Calculated properties

compound	case	theory	remark	result
the reaction CCCCC* → CCCC* + C* on Co/Si-terminated CoSi(100)	-	harmonic transition-state theory on r²SCAN+rVV10//rev-vdW-DF2	the same calculation in rev-vdW-DF2 missed its lab check on barriers; the saddle has no imaginary mode on a rigid slab; the barrier may be too low, as DFT didn't follow the whole path; the slab's lower magnetic state isn't used	log10 of the forward rate coefficient in s⁻¹ at 200 °C -1.3; log10 of the forward rate coefficient in s⁻¹ at 300 °C 1.2; log10 of the forward rate coefficient in s⁻¹ at 400 °C 3.0
argutite (germanium dioxide)	(V_{O} + Al_{Ge}) complex, charge -1, atom: Al with 5 O at 1.78 to 1.86 Å, part of the defect	r2SCAN meta-GGA	the vacancy's electrons may be shared out unevenly	ground-state partial charge on aluminum from Bader analysis 2.51 e
an adatom of O on free-standing monolayer SnS (puckered)	-	r²SCAN+rVV10	one charge is never the lowest in HSE06 (negative U); such values missed their lab check	trap level Et − Ev (+1/0) -0.09 eV; trap depth Ec − Et (+1/0) 1.96 eV; absolute (+1/0) transition level (vacuum level = 0) -5.04 eV; trap level Et − Ev (0/-1) 1.63 eV; trap depth Ec − Et (0/-1) 0.24 eV; absolute (0/-1) transition level (vacuum level = 0) -3.33 eV
amorphous Al2O3 with 7.2 OH per nm²	reaction PH3 → PH2* + H* (with the H going to the surface's O), 1.11 nm² cell, gas at 10 Pa	transition-state theory on ωB97M-V//r²SCAN+rVV10	r2SCAN+rVV10 missed its lab check on sticking probabilities; includes a surface proton's move; one patch of a glass that a learned potential made; other bonds change too; the slab has a lower form	Ea(from adsorbed state, 250 °C) in the Arrhenius rate law 1.42 eV; log10 of the forward rate constant from the adsorbed state (s⁻¹) at 250 °C -1.4; base-10 logarithm of the per-site forward rate in s⁻¹ at 250 °C, assuming no reverse reaction -8.1
amorphous In-Ga oxide (In:Ga = 1:1)	In atom (bonded to 4 O at 2.02 to 2.09 Å), defect-free, quenched sample 1	LAK on r²SCAN geometries	such values missed their lab check, which had only other elements; a learned potential made the glass	¹¹⁵In quadrupole coupling C_Q (eQV_zz/h) 253 MHz
amorphous 1:2:1 indium-gallium-zinc oxide	O atom (neighbours Ga at 1.82 Å (which has 4 O), Ga at 1.84 Å (5 O), Zn at 2.05 Å (5 O)), quenched, defect-free, sample ID 3, 1 eV broadening applied, energy calibrant: measured ZnO peak	r²SCAN with a full core hole	not checked against measurements; a learned potential made the glass	O K-edge absorption cross section at the 1st of 2 peaks 1.19 Mb; O K-edge absorption cross section at the 2nd of 2 peaks 0.86 Mb
melt-quenched amorphous InGaZnO₄ (quench rate 270 K/ps)	O atom (neighbours Zn at 1.91 Å (which has 3 O), In at 2.00 Å (4 O), In at 2.13 Å (5 O); 2.77 Å from the defect) at an O vacancy holding one H (charge +1; as H on metal; the missing O was bonded to 1 In, 1 Ga and 2 Zn; nearest metals Ga at 1.9 Å, Zn at 2.4 Å, Zn at 2.5 Å, In at 2.8 Å and Ga at 3.3 Å)	r2SCAN meta-GGA	not checked against measurements; a learned potential made the glass; without the cell's charged background, about 0.2 eV higher per unit of positive charge; with the core hole its sign may differ	ΔEB(O 1s, initial state) with respect to the pristine-film O average 0.15 eV; initial-state O 1s core-level shift (CLS) from the same atom's binding energy in the pristine structure 0.82 eV
Ta(NH₃)F₅ on N-terminated ε-TaN(10-11)	-	RPBE//rev-vdW-DF2	the same calculation in rev-vdW-DF2 missed its lab check; some starts fell apart, so it may be short-lived	E_f (vs. Ta(s), HF(g), NH₃(g), H₂(g)) -7.97 eV
a-TiO₂ with an OH site density of 4.1 sites/nm²	HfCl4 adsorbed on a full inhibitor layer of 3-hexyne (bound by hexyne + H* → C6H11*; 2.7 per nm²), surface cell area 1.46 nm², p = 10 Pa	transition-state theory on rev-vdW-DF2//r²SCAN+rVV10	not checked against measurements; one patch of a glass that a learned potential made; with estimated vibrations	log10(equilibrium coverage) of the molecularly adsorbed species at 250 °C, as a fraction of sites and with reactions neglected 0.0
the gas-phase dissociation ZnH(CF3)⁺ → Zn(CF3)⁺ + H	-	ωB97M-V//ωB97X-D3(BJ)	not checked against measurements	dissociation energy at 0 K 1.40 eV
gas-phase reaction CuCp(PMe3) → CuCp + PMe3	-	ωB97M-V//PBE0-D3(BJ)	this method missed its lab check; unsure, as CCSD(T) disagrees	bond-breaking enthalpy at 298 K 205.5 kJ/mol; G(products) − G(reactants) at 298 K and 1 bar 156 kJ/mol; G(products) − G(reactants) at 500 K and 1 bar 120 kJ/mol; G(products) − G(reactants) at 700 K and 1 bar 84 kJ/mol
amorphous In-Ga-Zn oxide (In:Ga:Zn = 2:3:1)	O atom (bonded to 2 In and 1 Ga; 3.33 Å from the defect) at an O vacancy holding one H (charge +1; as H on metal; the missing O was bonded to 1 In and 2 Ga; nearest metals Ga at 1.7 Å, In at 2.0 Å, Ga at 2.8 Å, Ga at 2.9 Å and Ga at 3.3 Å)	r2SCAN meta-GGA	not checked against measurements; a learned potential made the glass; without the cell's charged background, about 0.2 eV higher per unit of positive charge; with the core hole its sign may differ	ΔEB(O 1s, initial state) with respect to the pristine-film O average 0.27 eV; initial-state O 1s core-level shift (CLS) from the same atom's binding energy in the pristine structure 0.02 eV
amorphous HfSiO4	reaction Si-O + H2 → Si-H + H-O of one molecule with one Si-O bond, mean over 3 typical bonds	PBE0-D3(BJ) on r²SCAN+rVV10 geometries	the same calculation in r2SCAN+rVV10 missed its lab check on reaction energies; a learned potential made the glass; the search is unsure in glasses with a metal; at some sites the attacked bond doesn't fully break	overall reaction energy from the free gas molecule and guest-free glass to the product (negative if downhill) 1.42 eV
*Al(N(CH₃)₂)2 + *ScCl₃ → *Al(N(CH₃)₂)2Cl + *ScCl₂ step over the Al–Sc-terminated Al₃Sc (111) facet	-	r²SCAN+rVV10//rev-vdW-DF2	this method puts whole depositions too far uphill	reaction energy at infinite separation of the adsorbed species 0.56 eV
TS for H penetration into the Al/Rh-terminated RhAl(110) surface	H at 1.3 at./nm², between its strongest binding sites 0 to 2.15 Å and 2.15 to 4.3 Å under the surface	rev-vdW-DF2	-	maximum host-atom displacement 0.21 Å; elastic energy of the host crystal 0.38 eV
perovskite CaTiO₃ supercell of 8 formula units with 2 Ti replaced by Ta and 1 Ca removed	lowest-energy config. found, stress = 0, SG P1, pseudocubic a ≤ b ≤ c	DFT-LDA	not checked against measurements; the cell is polar, so this may be a frozen ferroelectric's response; includes local shifts around the defects	ionic contribution to the polarization based on formal charges 12.7 μC/cm2
ZrO₂ (Pca2₁) doped with Ti at 6.25% of the cation sublattice	(001) film, +3% biaxial strain, one Zr₃₀Ti₂O₆₄ SQS	r²SCAN+rVV10	-	mean net Bader charge of Ti 2.35 e; mean net Bader charge of Zr 2.69 e; mean net Bader charge of O -1.33 e
rutile TiO₂ supercell (16 formula units) containing 1 oxygen vacancy and 1 Sr substituting for Ti	most stable of the configurations tested, unstressed, monoclinic Cm	r²SCAN+rVV10	not checked against measurements; the rutile cell is partly reconstructed; the rutile cell can't hold a distortion that may lower it	mean bond distance around Ti 1.938 Å; minimum bond length around Ti 1.740 Å; effective number of nearest neighbors around Ti 5.5; maximum Ti displacement from the ideal position 0.45 Å; mean bond distance around Sr 2.382 Å; minimum bond length around Sr 2.282 Å
perovskite SrTiO3 with 1 Nb for Ti and 1 N for O in 8 formula units	lowest arrangement found, stress-free, space group P1	DFT (PBEsol)	not checked against measurements	computed band gap 1.81 eV
vitreous HfAl₂O₅	reaction Hf-O + HF → Hf-F + H-O of one molecule with one Hf-O bond, avg. over 3 typical bond sites	rev-vdW-DF2 on r²SCAN+rVV10 geometries	the same calculation in r2SCAN+rVV10 missed its lab check on reaction energies; a learned potential made the glass; the search is unsure in glasses with a metal; many such bonds gave no path	overall reaction energy from the free gas molecule and guest-free glass to the product (negative if downhill) 0.00 eV
(0001) surface of β-Si₃N₄ with NH₂ and NH coverages of 6.0 and 6.0 nm⁻²	N atom (in C4H12NSi; bonded to 2 C and Si; accepting an H bond from N) of the adsorbed product of the step N-H* + SiMe2(NMe2)2 → N-SiMe2(NMe2)* + HNMe2, θ = 0.67 nm⁻²	r²SCAN on r²SCAN+rVV10 geometries	the product may have lower forms	initial-state Bader charge of N (no core hole) -1.54 e; QTAIM charge of N in the presence of the core hole, including the hole's charge -1.33 e; number of electrons gained by the adsorbate on core-hole formation from Bader analysis, which overestimates the charge transfer 0.11
methylated amorphous SiO2 (a model of SiOCH), with 2.8 Si-CH3 and 1.4 OH per nm²	reaction O-H* + Al(iBu)3 → O-Al(iBu)2* + isobutane (Al(iBu)3 = triisobutylaluminium), 1.45 nm² cell	r²SCAN+rVV10	one patch of a glass that a learned potential made; the slab may have a lower form	interatomic distance across the newly formed Al–O bond in the relaxed product 1.71 Å
Ge vacancy near the interface of coherently strained Si₀.₇₅Ge₀.₂₅ on a Si(001) substrate	distance into Si₀.₇₅Ge₀.₂₅ from interface 1: 3.4 Å, first coordination shell of 2 Ge and 2 Si	HSE06 hybrid DFT	one site in one model	net spin magnetic moment in charge state -2 0.00 Bohr magnetons; smallest Si-Ge spacing across the vacancy for defect charge -2 2.68 Å
BaTiO₃ perovskite	(001)-oriented film under -3% biaxial strain, space group P4mm, pseudocubic setting with a ≤ b	PBEsol on r²SCAN+rVV10 geometries	this method missed its lab check	aa component of the electronic dielectric tensor 6.23; optical dielectric constant along the b axis 6.23; optical-frequency dielectric constant for E ∥ c 5.24
hydroxylated MgO(111), 13.1 bridging OH/nm²	reaction O-H* + Hf(NMe2)4 → O-Hf(NMe2)3* + HNMe2 (first ligand exchange), 0.91 nm² surface cell	RPBE//r²SCAN+rVV10	not checked against measurements; includes a rearrangement after desorption	desorption energy of the gaseous product -1.03 eV
Sc-doped monoclinic Hf₀.₅Zr₀.₅O₂ (P21/c) with Sc on 6.25% of cation sites and charge-compensating vacancies on 1.56% of O sites	epitaxial constraint: polar phase (001), biaxial strain 0%, orientation of lowest energy for this phase, 1 SQS, Hf₁₅Zr₁₅Sc₂O₆₃	r²SCAN+rVV10	not checked against measurements	⟨ε^S⟩, static relative permittivity 18.2; static permittivity normal to the film at fixed strain, with its long axis along the film's normal and its twofold axis in the film's plane 15.5; ε∞ (mean) 4.71; lowest principal static κ at fixed strain 15.2; intermediate principal clamped static permittivity ε^S 19.5; highest principal component of the static clamped-strain permittivity 19.9
amorphous 4:2:3 indium-gallium-zinc oxide	In atom (bonded to 6 O; 3.69 Å from the defect) at an O vacancy (charge 0; the missing O was bonded to 2 In and 1 Ga; nearest metals Ga at 1.4 Å, In at 1.8 Å, In at 2.3 Å, Zn at 2.7 Å and Zn at 3.4 Å)	HSE06 on r²SCAN geometries	such values missed their lab check, which had only other elements; a learned potential made the glass	¹¹⁵In quadrupole coupling C_Q (eQV_zz/h) -143 MHz
SiGe:B (F-43m, N_B = 2.2×10²⁰ cm⁻³, 0.926% of Ge sites)	neutral dopants arranged periodically in an ordered alloy, fixed undoped r2SCAN cell, without spin-orbit interaction	TASK on r²SCAN geometries	not checked against measurements	number of valence-band holes per acceptor 1
first transition state in the aqueous cleavage of the Si-O bond of Si(OH)3-OPO(OH)2 (a cluster model of phosphosilicate glass) by H3PO4	3 further explicit waters, etchant at 1 mol/L, associative path; at this point: Si-O forms	ωB97M-V/SMD//B3LYP-D4	-	Si-O Wiberg bond order (bond to the leaving group) 0.63; IAO charge on the central Si atom 1.92 e; IAO partial charge of the leaving oxygen atom -0.97 e; Wiberg bond order of the Si–O bond being formed 0.25
individual Sn atom on the (110) surface of Mo	-	DFT (PBEsol)	the same calculation in r2SCAN+rVV10 missed its lab check on barriers	lowest-barrier direction's hop activation energy 0.426 eV
gas-phase negative ion formation via e⁻ + AuCl(CO) → Au(CO) + Cl⁻	-	r²SCAN-D4//ωB97X-D3(BJ)	not checked against measurements	thermochemical threshold at 0 K 1.11 eV
reaction of Co(tmeda)Cl₂* with AlI₃* to form Co(tmeda)Cl* and AlClI₃* on Al/Co-terminated CoAl(110)	tmeda: tetramethylethylenediamine	r²SCAN+rVV10//rev-vdW-DF2	this method puts whole depositions too far uphill; the energy of spin polarization is rev-vdW-DF2's; an adsorbate has partly split; the slab's lower magnetic state isn't used	reaction energy at infinite separation of the adsorbed species 0.02 eV